DFT results

At the r²SCAN level, the recoil ejection of Cu from the surface of initially clean Cu(111) with 13.7 Cl atoms added per nm² (T = 0 K, cell area A = 0.66 nm², outward recoil ⊥ surface, Cu bound to 4 substrate Cl atoms, height −1.10 Å relative to the topmost atom) shows a mean d_Cu-Cl to the surface prior to the kick of 2.31 Å, an initial Bader charge of the Cu recoil atom of 0.75 e and an avg. Bader charge (bonded Cl neighbors, pre-kick) of -0.54 e.